DFT results

Calculations on HI* → H* + I* on CH2CHCHCH2-precovered Ru(0001) (2.0 CH2CHCHCH2/nm²) (in-plane cell area 1.02 nm²) with rev-vdW-DF2 (remark: this method missed its lab check on clean surfaces' barriers; the clean surface's value is doubtful) yield a ΔE_TS relative to the clean surface (gas-phase reference for both) of 0.20 eV.

Calculations on the reaction Mo((CH3)3CN)2Cl2* → Mo((CH3)3CN)2Cl* + Cl* on Mo(110) precovered with 5.7 CH3 per nm² (in-plane cell area 1.75 nm²) with RPBE//rev-vdW-DF2 (remark: the saddle has no imaginary mode on a rigid slab; the clean surface's value is doubtful) yield a ΔE_TS relative to the clean surface (gas-phase reference for both) of 3.45 eV.

With rev-vdW-DF2, we obtain for HCOOH(ad) → HCOO(ad) + H(ad) on EtCp/Rh(211) (EtCp precoverage 1.7 × 10¹⁴ cm⁻²) (in-plane cell area 1.78 nm²) (remark: this method missed its lab check on clean surfaces' barriers; the clean surface's cell may differ in width) a ΔE_TS relative to the clean surface (gas-phase reference for both) of -0.12 eV.